DFT results

DD-PBE0 run on amorphous gallium zinc oxide (2:1 Ga:Zn) with one O replaced by F, on a threefold-coordinated O site with Ga (1.82, 1.95 Å) and Zn (1.98 Å) neighbors in the pristine host (remark: a learned potential made the glass; not checked against measurements; one site in one model) finished: Fermi level, counted upwards from the conduction band minimum, at which the ion takes two electrons and parts into a neutral O vacancy and a distant ion (charge +1) = -0.34 eV
HISS run on one F atom replacing one O atom in amorphous In-Ga-Zn oxide (In:Ga:Zn atomic ratio 4:1:1), parent site O, CN = 4: Zn (1.96 Å), In (2.09, 2.14, 2.20 Å) (remark: a learned potential made the glass; not checked against measurements; one site in one model) finished: Fermi level, counted upwards from the conduction band minimum, at which the ion takes two electrons and parts into a neutral O vacancy and a distant ion (charge +1) = 0.68 eV
DFT (r2SCAN) run on amorphous gallium zinc oxide (1:2 Ga:Zn) with one O replaced by F, parent site O, CN = 4: Ga (1.87 Å), Zn (1.99, 2.20, 2.21 Å) (remark: a learned potential made the glass; not checked against measurements; one site in one model) finished: Fermi level, counted upwards from the conduction band minimum, at which the ion takes two electrons and parts into a neutral O vacancy and a distant ion (charge +1) = 0.26 eV
HSE06 (relaxed in HSE06) run on F on O's site in amorphous InGaZnO4, at an O site originally bonded to Ga at 1.89 Å, Ga at 1.89 Å, In at 2.20 Å (remark: a learned potential made the glass; not checked against measurements; one site in one model; includes a lasting rearrangement of the glass) finished: Fermi level, counted upwards from the conduction band minimum, at which the ion takes two electrons and parts into a neutral O vacancy and a distant ion (charge +1) = 0.73 eV
DD-PBE0 run on Cl on O's site in amorphous In-Ga-Zn oxide (In:Ga:Zn = 3:1:1), mean over sites (remark: a learned potential made the glass; not checked against measurements; some of the neutral vacancies are shallow in r2SCAN, and may ionise in a larger cell) finished: Fermi level, counted upwards from the conduction band minimum, at which the ion takes two electrons and parts into a neutral O vacancy and a distant ion (charge +1) = 0.47 eV
DFT (r2SCAN) run on one F atom replacing one O atom in amorphous In-Ga-Zn oxide (In:Ga:Zn atomic ratio 2:1:2), O site, d(O–Zn) = 2.03, 2.08 Å and d(O–In) = 2.11, 2.25 Å in the pristine structure (remark: a learned potential made the glass; not checked against measurements; one site in one model; includes a lasting rearrangement of the glass) finished: Fermi level, counted upwards from the conduction band minimum, at which the ion takes two electrons and parts into a neutral O vacancy and a distant ion (charge +1) = 0.80 eV
hybrid DFT (HSE06) run on one F atom replacing one O atom in amorphous In-Ga-Zn oxide (In:Ga:Zn atomic ratio 1:1:2), on a threefold-coordinated O site with Ga (1.79, 1.85 Å) and Zn (1.94 Å) neighbors in the pristine host (remark: a learned potential made the glass; not checked against measurements; one site in one model; it settled at another place or with other bonds) finished: Fermi level, counted upwards from the conduction band minimum, at which the ion takes two electrons and parts into a neutral O vacancy and a distant ion (charge +1) = 0.17 eV
HSE06 (relaxed in HSE06) run on amorphous indium gallium oxide (2:1 In:Ga) with one O replaced by F, on a threefold-coordinated O site with Ga (1.86, 1.94 Å) and In (2.26 Å) neighbors in the pristine host (remark: a learned potential made the glass; not checked against measurements; one site in one model) finished: Fermi level, counted upwards from the conduction band minimum, at which the ion takes two electrons and parts into a neutral O vacancy and a distant ion (charge +1) = 1.11 eV
DFT (r2SCAN) run on Cl on O's site in amorphous In-Ga-Zn oxide (In:Ga:Zn = 4:2:3), mean over sites (remark: a learned potential made the glass; not checked against measurements; some of the neutral vacancies are shallow in r2SCAN, and may ionise in a larger cell) finished: Fermi level, counted upwards from the conduction band minimum, at which the ion takes two electrons and parts into a neutral O vacancy and a distant ion (charge +1) = 0.72 eV
DFT (r2SCAN) run on F on O's site in amorphous In-Ga-Zn oxide (In:Ga:Zn = 1:3:6), at an O site originally bonded to Zn at 1.92 Å, Zn at 1.97 Å, Ga at 2.03 Å, In at 2.23 Å (remark: a learned potential made the glass; not checked against measurements; one site in one model; a lower form of another sort isn't counted) finished: Fermi level, counted upwards from the conduction band minimum, at which the ion takes two electrons and parts into a neutral O vacancy and a distant ion (charge +1) = 0.62 eV
DFT (r2SCAN) run on amorphous indium zinc oxide (1:2 In:Zn) with one O replaced by F, O site, d(O–Zn) = 1.96, 2.03 Å and d(O–In) = 2.06, 2.46 Å in the pristine structure (remark: a learned potential made the glass; not checked against measurements; one site in one model) finished: Fermi level, counted upwards from the conduction band minimum, at which the ion takes two electrons and parts into a neutral O vacancy and a distant ion (charge +1) = 0.80 eV
hybrid DFT (HSE06) run on F on O's site in amorphous In-Ga-Zn oxide (In:Ga:Zn = 5:1:6), at an O site originally bonded to Zn at 2.02 Å, Zn at 2.03 Å, In at 2.17 Å, In at 2.19 Å (remark: a learned potential made the glass; not checked against measurements; one site in one model) finished: Fermi level, counted upwards from the conduction band minimum, at which the ion takes two electrons and parts into a neutral O vacancy and a distant ion (charge +1) = 0.91 eV
DFT (r2SCAN) run on amorphous indium gallium oxide (1:1 In:Ga) with one O replaced by Cl, on a threefold-coordinated O site with Ga (1.84, 1.84 Å) and In (2.18 Å) neighbors in the pristine host (remark: a learned potential made the glass; not checked against measurements; one site in one model) finished: Fermi level, counted upwards from the conduction band minimum, at which the ion takes two electrons and parts into a neutral O vacancy and a distant ion (charge +1) = 0.92 eV
DD-PBE0 run on amorphous gallium zinc oxide (1:1 Ga:Zn) with one O replaced by F, on a threefold-coordinated O site with Ga (1.84, 1.86 Å) and Zn (1.94 Å) neighbors in the pristine host (remark: a learned potential made the glass; not checked against measurements; one site in one model) finished: Fermi level, counted upwards from the conduction band minimum, at which the ion takes two electrons and parts into a neutral O vacancy and a distant ion (charge +1) = -0.42 eV
hybrid DFT (HSE06) run on Cl on O's site in amorphous Ga-Zn oxide (Ga:Zn = 1:5), at an O site originally bonded to Ga at 1.82 Å, Zn at 1.94 Å, Zn at 2.07 Å, Zn at 2.11 Å (remark: a learned potential made the glass; not checked against measurements; one site in one model) finished: Fermi level, counted upwards from the conduction band minimum, at which the ion takes two electrons and parts into a neutral O vacancy and a distant ion (charge +1) = -0.31 eV
hybrid DFT (HSE06) run on F on O's site in amorphous In-Ga-Zn oxide (In:Ga:Zn = 3:2:1), at an O site originally bonded to Ga at 1.85 Å, Ga at 1.97 Å, In at 2.25 Å, In at 2.63 Å (remark: a learned potential made the glass; not checked against measurements; one site in one model) finished: Fermi level, counted upwards from the conduction band minimum, at which the ion takes two electrons and parts into a neutral O vacancy and a distant ion (charge +1) = 0.58 eV